1. MgCl$_2$(10-14) surface, ligand transfer Cl* + Zn(C2H5)2 → C2H5* + ZnCl(C2H5), which hands C2H5 to a top Mg atom (originally bonded to 5 Cl), cell area 1.56 nm²: r2SCAN+rVV10 (remark: the saddle may be that of another motion) Bader charge of the reacting Cl at the TS -0.88 e, Bader charge of the reacting Zn at the TS 0.94 e, Bader charge of the reacting C at the TS -0.57 e